Computed values

tetragonal CdZnP4 (P41) by r²SCAN, on the structure from HSEsol → ion-clamped dielectric constant from the r2SCAN meta-GGA 9.01
MoTe2 (R3m) by r²SCAN, on the structure from HSE06+D3 → ion-clamped dielectric constant from the r2SCAN meta-GGA 17.35 [expt.: MoTe2 (2H, P63/mmc): electronic permittivity 8.4 (along c, from reflectance at 1.6 um, at liquid-nitrogen temperature)]
Zr4TaN7 (C2) by r²SCAN, on the structure from HSEsol → ion-clamped dielectric constant from the r2SCAN meta-GGA 11.26
orthorhombic BaYSbS4 (Pnma) by r²SCAN, on the structure from HSEsol → ion-clamped dielectric constant from the r2SCAN meta-GGA 7.28
AlGe2As (Pmn21) by r²SCAN, on the structure from r²SCANh → ion-clamped dielectric constant from the r2SCAN meta-GGA 11.96
orthorhombic Zn3TiGe2N6 (Pna21) by r²SCAN, on the structure from HSE06 → ion-clamped dielectric constant from the r2SCAN meta-GGA 6.05
PbGa4S4 (Pa-3) by r²SCAN, on the structure from HSEsol → ion-clamped dielectric constant from the r2SCAN meta-GGA 8.09
triclinic Bi8Zr3Ti5O28 (P1) by r²SCAN, on the structure from HSE06 → ion-clamped dielectric constant from the r2SCAN meta-GGA 5.66
brookite TiO2 by r²SCAN, on the structure from r²SCAN → ion-clamped dielectric constant from the r2SCAN meta-GGA 6.37 [expt.: TiO2 (rutile, P42/mnm): electronic permittivity 7.37 (weighted mean over directions)]
triclinic NaAsP2O7 (P1) by r²SCAN, on the structure from r²SCAN → ion-clamped dielectric constant from the r2SCAN meta-GGA 2.97
galena (PbS) (Fm-3m) by r²SCAN, on the structure from HSE06 → ion-clamped dielectric constant from the r2SCAN meta-GGA 14.07 [expt.: electronic permittivity 17.2 (NaCl type, 300 K)]
SnSi (F-43m) by r²SCAN, on the structure from r²SCAN+rVV10 → ion-clamped dielectric constant from the r2SCAN meta-GGA 14.55